Computed values

formula & symmetry & case & method & remark & result \\
\hline
Ta2C & P-3m1 & dissolved Zn, rich limits set by the pure elements or spontaneous vacancies, ignoring other compounds & r²SCAN & not checked against measurements & equilibrium activation energy of diffusion as an interstitial, from its most stable site (Ta-rich) 5.48 eV; equilibrium activation energy of diffusion as an interstitial, from its most stable site (C-rich) 6.57 eV \\
niobium(III) nitride & P-6m2, no. 187 & solute Re atoms, chemical potentials bounded by the elemental phases or spontaneous vacancy formation, competing compounds not considered & r²SCAN & not checked against measurements & equilibrium activation energy of diffusion as an interstitial, from its most stable site (Nb-rich) 11.13 eV; equilibrium activation energy of diffusion as an interstitial, from its most stable site (N-rich) 13.78 eV \\
ZrB2 & P6/mmm & dissolved Fe, rich limits set by the pure elements or spontaneous vacancies, ignoring other compounds & optB86b-vdW on r²SCAN geometries & not checked against measurements; may not be converged with the cell's size; this route is in doubt & equilibrium activation energy of diffusion as an interstitial, from its most stable site (Zr-rich) 5.79 eV; equilibrium activation energy of diffusion as an interstitial, from its most stable site (B-rich) 7.24 eV \\
dititanium nitride & P42/mnm, no. 136 & solute Rh atoms, chemical potentials bounded by the elemental phases or spontaneous vacancy formation, competing compounds not considered & r²SCAN & not checked against measurements & equilibrium activation energy of diffusion as an interstitial, from its most stable site (Ti-rich) 1.84 eV; equilibrium activation energy of diffusion as an interstitial, from its most stable site (N-rich) 4.04 eV \\